We ran r2SCAN+rVV10 on Ce2BaSe3 (P-3m1, no. 164) and found that its mean energy of the filled selenium 4p states measured from the Fermi level is -4.17 eV.
We ran r²SCAN on Ta2Ti4C3P3 (C2/c, no. 15) and found that its mean energy of the filled phosphorus 3p states measured from the Fermi level is -3.62 eV.
When La4GeSb2Te (P2/m) is calculated with r2SCAN+rVV10, the mean energy of the filled tellurium 5s states measured from the Fermi level is -11.57 eV, the number of electrons in occupied 5p states per Te atom is 4.4 and the mean energy of the filled tellurium 5p states measured from the Fermi level is -3.34 eV.
We ran r²SCAN on MnAmS3 (Pnma) and found that its mean energy of the filled sulfur 3p states measured from the Fermi level is -3.37 eV.
When La4CaTe5 (I4/mmm, no. 139) is calculated with r2SCAN+rVV10, the mean energy of the filled tellurium 5p states measured from the Fermi level is -3.94 eV.
When AmCuBaS3 (Cmcm, no. 63) is calculated with r²SCAN, the mean energy of the filled americium 5f states measured from the Fermi level is -0.81 eV, the number of electrons in occupied 3p states per S atom is 4.9 and the mean energy of the filled sulfur 3p states measured from the Fermi level is -3.10 eV.
We ran r²SCAN on Li11GeAs5 (Cm, no. 8) and found that its mean energy of the filled arsenic 4p states measured from the Fermi level is -2.00 eV.
When UVC2 (Pnma) is calculated with r²SCAN, the mean energy of the filled carbon 2p states measured from the Fermi level is -3.24 eV.
When Ta2WSeS5 (Cm) is calculated with r2SCAN+rVV10, the mean energy of the filled sulfur 3p states measured from the Fermi level is -3.35 eV.
When NbV3C2As2 (P3m1) is calculated with r²SCAN, the mean energy of the filled arsenic 4s states measured from the Fermi level is -11.97 eV, the number of electrons in occupied 4p states per As atom is 3.6 and the mean energy of the filled arsenic 4p states measured from the Fermi level is -4.19 eV.
When In10PtSe10 (Pbam, no. 55) is calculated with r2SCAN+rVV10, the mean energy of the filled selenium 4p states measured from the Fermi level is -2.47 eV.
We ran r2SCAN+rVV10 on UAuBa2S5 (Cmc2_1, no. 36) and found that its mean energy of the filled uranium 5f states measured from the Fermi level is -1.19 eV, its number of electrons in occupied 3p states per S atom is 4.8 and its mean energy of the filled sulfur 3p states measured from the Fermi level is -2.60 eV.
When Y8CAs3Se4 (R-3m) is calculated with r²SCAN, the mean energy of the filled arsenic 4p states measured from the Fermi level is -3.24 eV, the number of electrons in occupied 4p states per Se atom is 4.7 and the mean energy of the filled selenium 4p states measured from the Fermi level is -4.61 eV.
We ran r2SCAN+rVV10 on Ga4BiSb2Te (I-42m) and found that its mean energy of the filled bismuth 6p states measured from the Fermi level is -3.72 eV, its number of electrons in occupied 5s states per Sb atom is 1.5, its mean energy of the filled antimony 5s states measured from the Fermi level is -10.60 eV, its number of electrons in occupied 5p states per Sb atom is 3.3, its mean energy of the filled antimony 5p states measured from the Fermi level is -4.06 eV and its number of electrons in occupied 5s states per Te atom is 1.6.
When Y5Bi4Se (I4/m) is calculated with r2SCAN+rVV10, the mean energy of the filled selenium 4p states measured from the Fermi level is -4.71 eV.
When Y6SbS4 (Cmcm) is calculated with r²SCAN, the mean energy of the filled sulfur 3p states measured from the Fermi level is -5.39 eV.